OH-terminated α-cristobalite SiO2(101) with 4.9 OH nm⁻² as single silanols, reaction O-SnMe3* + NH3 → O-SnMe2(NH2)* + CH4 (co-reactant's ligand exchange; following O-H* + SnMe4 → O-SnMe3* + CH4; the grafted Sn is bonded to one O of the surface), 1.63 nm² cell by transition-state theory on RPBE//r2SCAN+rVV10 (remark: r2SCAN+rVV10 missed its lab check on barriers; a higher saddle may lie on the way) -> log10 k for the surface reaction of the adsorbed reactant (k in s⁻¹, 300 °C) -4.3, log10 k for the surface reaction of the adsorbed reactant (k in s⁻¹, 400 °C) -2.0
hydroxylated m-HfO2(-111) with 2.3 terminal and 2.3 bridging OH groups per nm², band of the antisymmetric S-O stretch of O bonded to Hf and S (one mode per cell) at the reacting site after the step OH* + MeSO3H → O3SMe* + H2O, 1.3 nm² cell by r2SCAN+rVV10 (remark: not checked against measurements; the product may have lower forms) -> infrared intensity per cell for polarization perpendicular to the surface 8.0 km/mol
N atom with a dangling bond and two back bonds to Si near the boundary between nitridated SiO2 and the (110) Si substrate, 0.3 Å into the amorphous SiO2 from interface 2, total charge 0, reaction: N-H + H′2 → N-H′ + HH′ by RPBE + transition-state theory with a kT/h prefactor (remark: one path at one site in one model; the same calculation in HSE06 missed its lab check) -> log10 kf (kf in s⁻¹, ZPE-corrected) at 125 °C -26.8, log10 kf (kf in s⁻¹, ZPE-corrected) at 400 °C -10.3, decadic logarithm of the ZPVE-corrected rate constant of the reverse reaction in s⁻¹ at 125 °C -26.8, decadic logarithm of the ZPVE-corrected rate constant of the reverse reaction in s⁻¹ at 400 °C -10.4
the gas-phase dissociative electron attachment e⁻ + Rh(acac) → Rh⁻ + acac, acac: acetylacetonato by CCSD(T)//ωB97X-D3(BJ) (remark: not checked against measurements; a ground state's spin is unsure; an atom's spin-orbit lowering may be too small) -> thermochemical threshold at 0 K 2.21 eV
ordered Ga0.25Al0.75P (P-43m), substitutional K impurity at the Ga site, an ordered alloy by r2SCAN with HSE06 band edges + a polaron self-interaction correction (remark: a charge may not be stable) -> trap level Et − Ev (−1/−2) 1.47 eV, trap depth Ec − Et (−1/−2) 0.84 eV
hexagonal BN, substitutional Al impurity at the B site, at the measured lattice, charge -1, spin 1/2, about Cs symmetry, nucleus: Al with 3 N at 1.78 to 1.79 Å, part of the defect, 2.42 Å from the atom with the most spin by r2SCAN on HSE06 geometries (remark: this charge is never the stable one; the isotropic part lacks core polarization) -> a_iso(²⁷Al) 382 MHz, axial part b of the aluminum-27 hyperfine interaction (A∥ = A_iso + 2b) 28.2 MHz
a single Cr adatom on Si(111), with one Cl on each top Si atom by rev-vdW-DF2 (remark: the same calculation in r2SCAN+rVV10 missed its lab check on metal adatoms; the adatom is metastable, as it's lower once it enters or rearranges the surface) -> E_ads (vs. isolated atom, negative = bound) -1.781 eV
Cl diffusion along the Σ5(210)[001] STGB in fcc Ir by RPBE (remark: the same calculation in r2SCAN missed its lab check) -> excess energy of Cl on a substitutional site over the most favorable Cl configuration there 0.25 eV, energy of the Cl_Ir–v_Ir pair above the most favourable Cl configuration there 0.00 eV, energy of interstitial or interstitialcy Cl above the most favourable Cl configuration there 1.34 eV